Simulation summary

BaTiSi3O9 (P-6c2) by revTPSS → isotropic shear modulus 57.9 GPa, isotropic Young's modulus 148 GPa, isotropic Poisson's ratio 0.280, elastic constant C11 182 GPa, elastic constant C12 63.5 GPa, elastic constant C13 78.7 GPa